We ran DFT-PBEsol on tetragonal LiBaAuSb2 (space group P4/nmm) and found that its intrinsic resistivity at 300 K is 40 μΩ·cm. We ran DFT (r2SCAN) on La3SnO (space group Pm-3m) and found that its intrinsic resistivity at 300 K is 43 μΩ·cm. When SrNiN (space group P42/mmc) is calculated with DFT (r2SCAN), the intrinsic resistivity at 300 K is 5 μΩ·cm. When cubic NiGaSb (space group F-43m) is calculated with DFT (r2SCAN), the intrinsic resistivity at 300 K is 11 μΩ·cm. When LaSiH (space group Cmcm) is calculated with DFT (r2SCAN), the intrinsic resistivity at 300 K is 34 μΩ·cm. We ran DFT (r2SCAN) on cubic Ca2IrH6 (space group Fm-3m) and found that its intrinsic resistivity at 300 K is 24 μΩ·cm. When hexagonal Li2Ir (space group P6/mmm) is calculated with DFT (r2SCAN), the intrinsic resistivity at 300 K is 3 μΩ·cm. We ran DFT-PBEsol on hexagonal Ni3In2Sb (space group P-6m2) and found that its intrinsic resistivity at 300 K is 10 μΩ·cm. We ran DFT-PBEsol on hexagonal ScNiPH (space group P-6m2) and found that its intrinsic resistivity at 300 K is 26 μΩ·cm. We ran DFT (r2SCAN) on orthorhombic CaPdCu2Zn2 (space group Amm2) and found that its intrinsic resistivity at 300 K is 10 μΩ·cm. We ran DFT-PBEsol on BaCd (space group Pm-3m) and found that its intrinsic resistivity at 300 K is 23 μΩ·cm. We ran DFT (r2SCAN) on tetragonal RbRuP (space group P4/nmm) and found that its intrinsic resistivity at 300 K is 31 μΩ·cm. When LiPdSb (space group Cmcm) is calculated with DFT-PBEsol, the intrinsic resistivity at 300 K is 46 μΩ·cm. When trigonal HfNb3Ga2C2 (space group P3m1) is calculated with DFT-PBEsol, the intrinsic resistivity at 300 K is 29 μΩ·cm. When hexagonal CaZnSn (space group P63mc) is calculated with DFT (r2SCAN), the intrinsic resistivity at 300 K is 38 μΩ·cm. We ran DFT-PBEsol on tetragonal yttrium disilicide and found that its intrinsic resistivity at 300 K is 25 μΩ·cm. Experiment gives YSi2 (phase not stated) a resistivity of 69 μΩ cm (298 K). We ran DFT-PBEsol on orthorhombic divanadium carbide (space group Pnnm) and found that its intrinsic resistivity at 300 K is 30 μΩ·cm. When NaPdH3 (space group Pm-3m) is calculated with DFT-PBEsol, the intrinsic resistivity at 300 K is 2 μΩ·cm. When Li2PtAl (space group F-43m) is calculated with DFT (r2SCAN), the intrinsic resistivity at 300 K is 7 μΩ·cm. When tetragonal Sr2IrH4 (space group I4/mmm) is calculated with DFT (r2SCAN), the intrinsic resistivity at 300 K is 24 μΩ·cm. We ran DFT (r2SCAN) on tetragonal PaAs2 (space group P4/nmm) and found that its intrinsic resistivity at 300 K is 32 μΩ·cm. We ran DFT-PBEsol on hexagonal Hf4InC2S (space group P-6m2) and found that its intrinsic resistivity at 300 K is 18 μΩ·cm. When tetragonal HfBiH (space group P4/nmm) is calculated with DFT-PBEsol, the intrinsic resistivity at 300 K is 60 μΩ·cm. We ran DFT (r2SCAN) on tetragonal NbZn2Ga (space group P42/mmc) and found that its intrinsic resistivity at 300 K is 7 μΩ·cm. When TaV2 Laves phase (space group Fd-3m) is calculated with DFT-PBEsol, the intrinsic resistivity at 300 K is 80 μΩ·cm. We ran DFT-PBEsol on trigonal scandium monohydride (space group P-3m1) and found that its intrinsic resistivity at 300 K is 29 μΩ·cm. When tetragonal MgCu2Si2 (space group I4/mmm) is calculated with DFT (r2SCAN), the intrinsic resistivity at 300 K is 10 μΩ·cm. When tetragonal ThCo2B2C (space group I4/mmm) is calculated with DFT (r2SCAN), the intrinsic resistivity at 300 K is 24 μΩ·cm. When tetragonal LuCoC2 (space group P4/nmm) is calculated with DFT-PBEsol, the intrinsic resistivity at 300 K is 17 μΩ·cm. When rhombohedral Ti4C (space group R-3m) is calculated with DFT-PBEsol, the intrinsic resistivity at 300 K is 44 μΩ·cm. We ran DFT-PBEsol on SrNiH3 (space group Pm-3m) and found that its intrinsic resistivity at 300 K is 5 μΩ·cm. When hexagonal Sr2Cu2Cl (space group P-6m2) is calculated with DFT-PBEsol, the intrinsic resistivity at 300 K is 17 μΩ·cm.